Computed values

intermetallic CaPt5 in P6/mmm
functional: r²SCAN-L
computed energy band gap: 0.0 eV

SnGe2SeS2 in Cm
functional: DFT (PBEsol)
mean atomic volume: 22 Å^3/atom

W2Sn2Te5Se3 in Pm
functional: optB88-vdW
computed energy band gap: 0.0 eV

intermetallic Nb3Ru in Immm
functional: HSE06 hybrid DFT
lowest Γ-point phonon frequency excluding acoustic modes (imaginary reported as negative): 157.8 cm^-1

intermetallic MoPt2Cu in P4/mmm
functional: SevenNet-l3i5 (machine-learned potential)
enthalpy of formation: -0.3 eV/atom

In5Al3Sb8 in Cm
functional: DFT (PBEsol)
enthalpy of formation: -0.1 eV/atom

scandium indium aluminum nitride ScInAl2N4 in P-4m2, (100) biaxial strain, ε = +1.2%
functional: r2SCAN meta-GGA
remark: without LO-TO splitting
ω_max(Γ): 747 cm^-1

titanium rhodium germanide TiRh2Ge2 in Fmmm
functional: DFT (PBEsol)
density of states within about 0.4 eV of the Fermi energy: 0.652 states/eV per atom
largest normal-mode wavenumber at the simulation cell's Brillouin-zone center: 350.5 cm^-1

Sr2NiCu in R3m, on the lattice of Sr2AuCu
functional: rSCAN
density of states within about 0.2 eV of the Fermi energy: 0.735 states/eV per atom

Cd2Zn3S2Se3 in Imm2, -1.5% strain applied along the [010] axis
functional: r2SCAN meta-GGA
energy relative to the unstrained structure: 1.149 meV atom⁻¹
uniaxial stress (tension positive): -1.043 GPa

Pb2TiSiO6 in P4/mmm
functional: mBEEF
mean atomic volume: 11 Å^3/atom

hexagonal barium bromide, -3% strain applied along the [1-100] axis
functional: DFT (PBEsol)
lowest Γ-point phonon frequency excluding acoustic modes (imaginary reported as negative): 38.22 cm^-1
average ε∞: 3.909
n∞ (orientational average): 1.977
experimental value: unstrained BaBr2 (Pnma): refractive index = 1.793 (at 589 nm)

intermetallic ZrPtCuAl in F-43m
functional: HSE06 hybrid DFT
lowest Γ-point phonon frequency excluding acoustic modes (imaginary reported as negative): 91.05 cm^-1

Ba2ZrGeO6 in Fm-3m, in the Ba2ZrSnO6 lattice
functional: DFT (PBEsol)
⟨dNN⟩: 2.202 angstrom
average nearest-neighbor distance at the 6-coordinate Ge site: 2.000 angstrom

Al6GaP3As4 in R3m
functional: HSE06 hybrid DFT
computed energy band gap: 1.8 eV

Ba2Sn3O8 in C2/m, +1.5% biaxial strain in the (001) plane, other dimensions held
functional: rigid-ion Morse (force field)
lowest Γ-point phonon frequency excluding acoustic modes (imaginary reported as negative): 81.69 cm^-1

calcium hexafluoroplumbate in R-3
functional: r2SCAN meta-GGA
remark: doubtful
cell length a: 5.522 angstrom
c-axis length: 15.37 angstrom

Pd3TeS4Se in R3
functional: r²SCAN+rVV10
density of states within about 0.4 eV of the Fermi energy: 0.364 states/eV per atom

Cr8Al3B in P422, on the lattice of W8Al3B
functional: r2SCAN meta-GGA
remark: without LO-TO splitting
ω_max(Γ): 557 cm^-1

scandium gallium aluminum nitride ScGaAlN3 in Imm2
functional: PET-OMAD-S (machine-learned potential)
remark: without LO-TO splitting
ω_max(Γ): 628 cm^-1

Rb2SnCl2I4 in C2/m
functional: r2SCAN meta-GGA
remark: without LO-TO splitting
ω_max(Γ): 272 cm^-1

intermetallic Zr6NiIn2 in P-62m
functional: HSE06 hybrid DFT
mean atomic volume: 22 Å^3/atom

YSeI in Pmmn
functional: HSE06+D3
cell length a: 4.226 angstrom
lattice parameter b: 5.612 angstrom
c-axis length: 9.191 angstrom
density: 4.492 g/cm3
⟨dNN⟩: 2.895 angstrom
smallest first-neighbour distance of iodine: 3.027 angstrom

chromium iron selenide CrFeSe2 in P-4m2
functional: HSE06 hybrid DFT
remark: not the ground state; doubtful: it includes the strain energy of another functional's geometry
enthalpy of formation: -0.2 eV/atom

intermetallic YAgZn in P-6m2
functional: DFT (PBEsol)
product of resistivity and electron mean free path in the ab plane: 10.37 10⁻¹⁶ Ω m²
ρ0λ along c: 10.45 10⁻¹⁶ Ω m²

ordered Sn1.5Si1.5N4 in R-3m
functional: DFT (PBEsol)
remark: without LO-TO splitting
ω_max(Γ): 849 cm^-1

Si2STeSe2 in Cm
functional: DFT-LDA
remark: doubtful: it relaxed to a cell whose proportions differ from the given one's by over 8%
hole conductivity effective mass (directional harmonic mean): 1.242 mₑ
largest normal-mode wavenumber at the simulation cell's Brillouin-zone center: 531.6 cm^-1

intermetallic NbVMn2 in Fm-3m, in the NbVMo2 lattice
functional: DFT-LDA
remark: doubtful
density of states within about 0.2 eV of the Fermi energy: 0.465 states/eV per atom
Fermi velocity averaged over the Fermi surface: 2.976 10⁵ m/s
largest atomic spin magnetic moment: 0.000 Bohr magnetons

Cd2ZnS2Te in I-4m2
functional: SevenNet-l3i5 (machine-learned potential)
remark: without LO-TO splitting
ω_max(Γ): 264 cm^-1

chromium silver telluride CrAg3Te4 in P-43m
functional: BLYP
density of states within about 0.2 eV of the Fermi energy: 0.514 states/eV per atom
spin polarisation near the Fermi level: 43.65 %
largest atomic spin magnetic moment: 2.050 Bohr magnetons

CaSb2HfO6 in R3, in the CaSb2TiO6 lattice
functional: HSEsol
computed minimum direct energy gap: 4.030 eV

ordered Ta0.75Nb0.25W in P4/mmm
functional: LAK
density of states within about 0.2 eV of the Fermi energy: 0.775 states/eV per atom